Computed values

Within r²SCAN, a (110) slab of Mg-Ga-Al compound Mg17GaAl11 (space group Cm) (2 Mg termination above 2 Al and, on the other side, 2 Mg termination above GaAl) is found to have a mean E_surf of 0.70 J m-2 and a mean direction-averaged surface stress (tensile positive) of 1.4 N/m.
A (110) slab of manganese rhodium germanide (MnRhGe) (space group Ima2) (Rh termination above Mn and, on the other side, Mn termination above Rh) was studied in r²SCAN, where its mean E_surf equals 1.56 J m-2 and its mean direction-averaged surface stress (tensile positive) equals 0.1 N/m.
Within r²SCAN, a (101)-oriented Mn2LaSi2B surface (space group P4/mmm) (Si termination above LaMn and, on the other side, MnB termination above Si) is found to have a mean E_surf of 1.58 J m-2 and a mean direction-averaged surface stress (tensile positive) of 1.0 N/m.
Within r²SCAN+rVV10, a (101)-oriented ordered CuGa0.5Al0.5Te2 surface (space group I-42m) (half a layer of Ga termination above Te) is found to have a mean E_surf of 0.69 J m-2, an energy separation of unfilled surface states below the conduction-band bottom of 0.41 eV and a mean direction-averaged surface stress (tensile positive) of 0.8 N/m.
Within r²SCAN, a (011) slab of barium gallium silicide (Ba3Ga3Si) (space group Imm2) (Ba termination above Ba, Ga and Si and, on the other side, Ba termination above Ga and Ga) is found to have a mean E_surf of 0.74 J m-2 and a mean direction-averaged surface stress (tensile positive) of 0.6 N/m.
Within r²SCAN, the (10-11) surface of AlTi3N2 (space group P63/mmc) (ending in Al (out of AlTiN) over Ti, TiN (out of AlTiN), Ti, N, AlN (out of AlTiN) and Ti and, on the other side, ending in Ti (out of AlTiN) over N, Al (out of AlTiN), Ti, Ti, TiN (out of AlTiN) and N) is found to have a mean E_surf of 1.98 J m-2 and a mean direction-averaged surface stress (tensile positive) of 2.2 N/m.
A (010) slab of magnesium cadmium telluride (MgCd2Te3) (space group Cc) (MgCdTe2 termination above MgCdTe2 and, on the other side, Cd2Te2 termination above MgCdTe2) was studied in r²SCAN+rVV10, where its mean E_surf equals 0.40 J m-2 and its mean direction-averaged surface stress (tensile positive) equals 0.2 N/m.
Within r²SCAN+rVV10, a (110)-oriented ordered In0.75Al0.25As surface (space group P-43m) (As termination above 2 In and, on the other side, InAlAs2 termination above As) is found to have a mean E_surf of 0.75 J m-2 and a mean direction-averaged surface stress (tensile positive) of 0.6 N/m.
Within r²SCAN, a (110)-oriented ordered CdSn0.5Ge0.5P2 surface (space group I-4) (CdGeP2 termination above P and, on the other side, P termination above CdSn) is found to have a mean E_surf of 0.70 J m-2, an energy separation of unfilled surface states below the conduction-band bottom of 0.11 eV and a mean direction-averaged surface stress (tensile positive) of 0.6 N/m.
A (10-10) slab of Sr-Mg-Au-Ga compound SrMgAu2Ga2 (space group P-3m1) (half a layer of SrMg termination above AuGa) was studied in r²SCAN, where its mean E_surf equals 1.09 J m-2 and its mean direction-averaged surface stress (tensile positive) equals 0.4 N/m.
a (11-20)-oriented C8H2Mn2O6 surface (space group R-3) (Mn termination above O and, on the other side, MnO termination above O) was studied in r²SCAN+rVV10, where its mean E_surf equals 0.31 J m-2, its occupied surface-state energy relative to the VBM equals 0.19 eV, its energy separation of unfilled surface states below the conduction-band bottom equals 0.16 eV and its mean direction-averaged surface stress (tensile positive) equals 0.2 N/m.
Within r²SCAN, a (011) slab of strontium titanium oxide (Sr4Ti4O11) (space group Amm2) (half a layer of O termination above Sr2Ti2O and, on the other side, half a layer of O termination above Sr2Ti2O2) is found to have a mean E_surf of 1.34 J m-2 and a mean direction-averaged surface stress (tensile positive) of 0.2 N/m.
Within r²SCAN, the (001) surface of La2IrIn8 (space group P4/mmm) (ending in 2 In over LaIn and, on the other side, ending in LaIn over 2 In) is found to have a mean E_surf of 0.78 J m-2 and a mean direction-averaged surface stress (tensile positive) of 1.3 N/m.
A (100) slab of manganese niobium vanadium selenide (MnNbVSe4) (space group Cm) (half a layer of Mn termination above Se, Se and V and, on the other side, half a layer of Mn termination above Se, Se and Nb) was studied in r²SCAN, where its mean E_surf equals 0.51 J m-2 and its mean direction-averaged surface stress (tensile positive) equals -0.4 N/m.
Within r²SCAN, the (110) surface of Mn7Pd9 (space group I4/mmm) (ending in 4 Pd over Mn and, on the other side, ending in Mn3Pd over 4 Pd) is found to have a mean E_surf of 1.80 J m-2 and a mean direction-averaged surface stress (tensile positive) of 1.2 N/m.
a (001)-oriented Sc4TeS2 surface (space group Cmcm) (ScTe termination above Sc and, on the other side, Sc termination above S, Sc and S) was studied in r²SCAN, where its mean E_surf equals 1.03 J m-2 and its mean direction-averaged surface stress (tensile positive) equals 0.6 N/m.